Simulation summary

In$_{2}$Te$_{3}$ in R-3c was studied in r2SCAN+D3(BJ), where its average DOS within approximately ±0.2 eV of the Fermi level equals 0.117 states/eV per atom. Within TM, the (110) surface of YIrGe in Pnma (7.2 Å film) is found to have an average DOS within approximately ±0.2 eV of the Fermi level of 0.577 states/eV per atom. A (110) surface slab of GaSnBi (around 12 angstroms thick, outermost gallium swapped out for indium) was studied in GGA-PBEsol, where its average DOS within approximately ±0.2 eV of the Fermi level equals 0.486 states/eV per atom. Within DFT-LDA, the (10-10) surface of Ca2YGa6 in P6/mmm (12.7 Å film) (remark: doubtful) is found to have an average DOS within approximately ±0.2 eV of the Fermi level of 0.538 states/eV per atom. Within GGA-PBEsol, PdAu$_{2}$Sn$_{2}$ in C2/c (remark: doubtful) is found to have an average DOS within approximately ±0.2 eV of the Fermi level of 0.348 states/eV per atom. Within DFT-LDA, the LaCoPdSb$_{2}$ (110) surface in P4/nmm (9.0-Å-thick slab) is found to have an average DOS within approximately ±0.2 eV of the Fermi level of 0.738 states/eV per atom. Within r2SCAN+rVV10, Sc$_{2}$NiCu$_{6}$ in C2/m is found to have an average DOS within approximately ±0.2 eV of the Fermi level of 0.377 states/eV per atom. The (110) surface of Ta4WMo5 in P4/mmm (4.5 Å film) was studied in r2SCAN+SOC, where its average DOS within approximately ±0.2 eV of the Fermi level equals 1.196 states/eV per atom. the NbNiAs (001) surface in Pnma (10.8-Å-thick slab) was studied in GGA-PBEsol, where its average DOS within approximately ±0.2 eV of the Fermi level equals 0.596 states/eV per atom. the La$_{3}$P$_{2}$ (11-20) surface in R-3m (8.3-Å-thick slab) was studied in WC, where its average DOS within approximately ±0.2 eV of the Fermi level equals 1.004 states/eV per atom. the Au$_{2}$Al (100) surface in Pnma (10.2-Å-thick slab) was studied in HSE (remark: doubtful), where its average DOS within approximately ±0.2 eV of the Fermi level equals 0.286 states/eV per atom. the Sc$_{2}$SbTe (11-20) surface in P6$_{3}$/mmc (8.2-Å-thick slab) was studied in HSE, where its average DOS within approximately ±0.2 eV of the Fermi level equals 0.540 states/eV per atom.